{"compound": "GaSb₃(PO₄)₆", "space_group": "No. 146", "system": "at 300 K", "method": "r2SCAN", "median mean free path Λ of thermal energy carriers [nm]": 25, "κ-weighted median phonon speed [km/s]": 3.3, "median relaxation time of heat-carrying phonons [ps]": 6.8}
{"compound": "GdTa₃O₉", "space_group": "No. 12", "system": "at 600 K", "method": "r2SCAN", "median mean free path Λ of thermal energy carriers [nm]": 10, "κ-weighted median phonon speed [km/s]": 2.8, "median relaxation time of heat-carrying phonons [ps]": 3.3}
{"compound": "eta-TiNi₃", "system": "at 600 K", "method": "r2SCAN", "median mean free path Λ of thermal energy carriers [nm]": 8.9, "κ-weighted median phonon speed [km/s]": 2.8, "median relaxation time of heat-carrying phonons [ps]": 4.0}
{"compound": "Bi2(SeO3)3", "space_group": "P21/c", "system": "at 300 K", "method": "r2SCAN", "median mean free path Λ of thermal energy carriers [nm]": 16, "κ-weighted median phonon speed [km/s]": 1.6, "median relaxation time of heat-carrying phonons [ps]": 8.9}
{"compound": "Mg₂RhIrO₆", "space_group": "No. 146", "system": "at 300 K", "method": "r2SCAN", "median mean free path Λ of thermal energy carriers [nm]": 60, "κ-weighted median phonon speed [km/s]": 3.4, "median relaxation time of heat-carrying phonons [ps]": 16}
{"compound": "CoInGaO₄", "space_group": "No. 74", "system": "at 600 K", "method": "r2SCAN+U", "median mean free path Λ of thermal energy carriers [nm]": 72, "κ-weighted median phonon speed [km/s]": 3.3, "median relaxation time of heat-carrying phonons [ps]": 20}
{"compound": "ZnBeO₂", "space_group": "No. 122", "system": "at 300 K", "method": "r2SCAN", "median mean free path Λ of thermal energy carriers [nm]": 150, "κ-weighted median phonon speed [km/s]": 4.1, "median relaxation time of heat-carrying phonons [ps]": 34}
{"compound": "cubic perovskite barium stannate", "system": "at 300 K", "method": "r2SCAN", "median mean free path Λ of thermal energy carriers [nm]": 15, "κ-weighted median phonon speed [km/s]": 3.3, "median relaxation time of heat-carrying phonons [ps]": 6.7}